DFT results

We ran r2SCAN meta-GGA on Cu$_{2}$SiSeS$_{2}$ [Imm2, orthorhombic] and found that its modulus of rigidity (G) is 36 GPa and its modulus of elasticity in tension is 94 GPa.
When Mg8Sc15VO32 [R-3m] is calculated with PBE0 (remark: the magnetic order is undecided), the net magnetization is 0.04 μ_B/atom.
When Mg$_{16}$Zn$_{16}$TeS$_{31}$ [Imm2, orthorhombic] is calculated with r2SCANh, the theoretical SOC-corrected band gap is 3.50 eV, the density is 3.11 g/cm3 and the decomposition energy (negative if stable) is 40 meV per atom.
We ran r2SCANh on La$_{24}$LuGa$_{7}$O$_{48}$ [Cm, monoclinic] and found that its theoretical band gap is 5.22 eV.
We ran r2SCAN+rVV10 on the (0 2 1) facet of AgSn$_{2}$As$_{3}$ [Cc, monoclinic] and found that its E$_{surf}$ is 0.60 J/m².
When ThFe$_{4}$Co [P$\bar{6}$m2, hexagonal] is calculated with r2SCAN meta-GGA, the site magnetic moment (max.) is 2.74 μB, the μ_0M_s is 1.39 T, the absolute value of the spin polarization at E$_{F}$ is 56 % and the energy gain of the FM state over the most stable alternative spin configuration is 90 meV per magnetic atom.
When BeGeSb$_{2}$ [I$\bar{4}$2d, tetragonal] is calculated with r2SCAN+rVV10, the modulus of rigidity (G) is 42 GPa and the modulus of elasticity in tension is 101 GPa.
When the (11$\bar{2}$6) facet of Ba$_{2}$La$_{2}$MgTi$_{3}$O$_{12}$ [R$\bar{3}$m, rhombohedral] is calculated with r2SCAN meta-GGA, the E$_{surf}$ is 1.10 J/m².
When the (1 1 1) facet of MgZrBi [P4/nmm, tetragonal] is calculated with the study of adsorption in HSE06+D4 (starting from r2SCAN's structures), the HSE06-D4 adsorption energy of CO is -1.621 eV.
We ran HSE06, as a correction to r2SCAN+rVV10 on the (100) surface of MgZnS2 [P-4m2] (remark: from the mean of two faces 0.7 eV apart) and found that its ionisation energy (IE) of the most stable crystal face calculated with HSE06 is 6.98 eV and its HSE06 electron affinity is 3.13 eV.
We ran GGA-PBEsol on Mo$_{2}$IrB$_{2}$ [Pnnm, orthorhombic] and found that its bulk modulus K is 332 GPa.
We ran r2SCAN meta-GGA on HfTaN [P3m1, trigonal] and found that its formation enthalpy is -1.20 eV atom⁻¹.
When Ti$_{3}$W$_{2}$MoB$_{4}$ [Amm2, orthorhombic] is calculated with r2SCAN meta-GGA, the bulk modulus K is 267 GPa.
When K$_{3}$GaO$_{3}$ [C2/m, monoclinic] is calculated with r2SCAN meta-GGA, the donor level depth E$_{C}$ − E$_{D}$ (hydrogenic model) is 151.0 meV, the a$_{B}$* of a hydrogen-like donor is 6.5 Å and the effective static dielectric constant seen by a point charge is 8.1.
When the (0 0 1) facet of NaCu$_{2}$O$_{2}$ [Pnma, orthorhombic] is calculated with RPBE, the RPBE molecular adsorption energy of O$_{2}$ is -0.34 eV.
We ran GGA-PBEsol on the (11-20) surface of BaTaS3 [P63/mmc] and found that its vacuum work function is 3.87 eV.
When the (001) surface of CsCdBi [P4/nmm] is calculated with RPBE, the vacuum work function is 1.80 eV.
When Th$_{4}$C$_{2}$O [C2/m, monoclinic] is calculated with r2SCAN meta-GGA, the density is 11.11 g/cm3, the decomposition energy (negative if stable) is 73 meV per atom, the cohesive energy (E$_{coh}$) is 7.06 eV atom⁻¹ and the DOS at the Fermi level is 0.62 per eV per atom.
We ran r2SCAN meta-GGA on a V$_{N}$ (q = 0) center in Ti$_{3}$TaN$_{2}$ [Cmcm, orthorhombic] (N-rich) and found that its ΔE$_{f}$ is 3.88 eV.
When NbNi$_{12}$Ga$_{3}$ [P4/mmm, tetragonal] is calculated with r2SCAN meta-GGA (remark: the magnetic order is undecided), the net magnetization is 0.11 μ_B/atom.
We ran r2SCAN+rVV10 on the (20-1) surface of AgGaTeSe [Cc] and found that its E$_{surf}$ is 0.43 J/m².
When the (111) surface of Ti6Ni16Ge7 [Fm-3m] (no spin) is calculated with DFT-LDA, the E$_{surf}$ is 2.29 J/m².
When Ru$_{3}$Te$_{8}$ [R$\bar{3}$, rhombohedral] is calculated with r2SCAN meta-GGA, the modulus of rigidity (G) is 48 GPa and the modulus of elasticity in tension is 115 GPa.
When Ba$_{4}$PtO$_{6}$ [R$\bar{3}$c, rhombohedral] is calculated with r2SCAN+rVV10, the density is 7.37 g/cm3, the decomposition energy (negative if stable) is -31 meV per atom and the cohesive energy (E$_{coh}$) is 5.36 eV atom⁻¹.
When the (1 1 0) facet of SrTi$_{2}$O$_{5}$ [Pnma, orthorhombic] is calculated with r2SCAN meta-GGA, the E$_{surf}$ is 0.95 J/m².
When AlSiCN [P3m1] is calculated with the study of doping limits (r2SCAN, against HSE06's band edges), the n-type doping limit below the CBM is 0.73 eV, the p-type doping limit above the VBM is 0.70 eV and the larger of the n-type and p-type doping limits is 0.73 eV.
We ran GGA-PBEsol on Fe$_{8}$Al$_{3}$ [R$\bar{3}$m, rhombohedral] and found that its atomic volume is 11.3 Å^3/atom.
When RbNbO(AsO$_{4}$)Cl [P4/nmm, tetragonal] is calculated with HSE06 hybrid DFT, the theoretical smallest direct gap is 4.75 eV.
We ran r2SCAN meta-GGA on La$_{3}$RhSe$_{2}$ [I4/mmm, tetragonal] and found that its density is 6.64 g/cm3, its decomposition energy (negative if stable) is 40 meV per atom, its cohesive energy (E$_{coh}$) is 5.45 eV atom⁻¹ and its DOS at the Fermi level is 0.66 per eV per atom.
We ran r2SCAN meta-GGA on Sr$_{2}$Au$_{3}$Bi [Fmmm, orthorhombic] and found that its atomic volume is 27.8 Å^3/atom.
When the (0001) surface of ScGeTe3 [R-3] is calculated with r2SCAN+rVV10, the VBM depth below vacuum (semi-local functional) is 5.59 eV and the χ (semilocal DFT) is 4.89 eV.
When the (2 4 $\bar{1}$) facet of Pd$_{4}$B [C2/c, monoclinic] is calculated with RPBE, the vacuum work function is 4.77 eV.